Crystal	Symmetry	Case	Functional	Result
ordered Ge<sub>0.5</sub>Si<sub>0.5</sub>C (11-20)	R3m	H-passivated thin film, t = 4.7 Å	HSE06@PBE	calculated lowest direct bandgap 3.887 eV
MgZn2Te3	P3m1	(11-20) surface, 8.7 Å film	SCAN	valence band maximum below the vacuum level 5.63 eV
Cu4SnN4	P-43m	C substituting for N, 6.25% C	DFT (PBE)	density of states within about 0.4 eV of the Fermi energy 0.719 states/eV per atom
CdO	-	(10-10)-oriented film, with a thickness of about 12 Å	DFT (r2SCAN)	valence band maximum below the vacuum level 5.67 eV
TiTa2N3	I4/mmm	neutral Ti-on-Ta antisite, 30-atom cell	DFT (PBEsol)	density of states within about 0.4 eV of the Fermi energy 0.415 states/eV per atom
TaWSe<sub>4</sub>	P-6m2	Nb substitutional on W, 1 of 4 replaced	PBE+D3(BJ)	substitutional energy -0.94 eV
GeSb<sub>2</sub>Se<sub>2</sub>Te<sub>2</sub>	R3m	-	hybrid DFT (HSE06)	calculated maximum gap around the Fermi energy 0.581 eV; calculated HOMO-LUMO energy gap ΔE<sub>HL</sub> 0.581 eV
Cs2HgO2	I4/mmm	(110) surface, 12.8 Å film	CHGNet 0.3.0+D3(BJ) (machine-learned potential)	surface energy γ 0.23 J/m2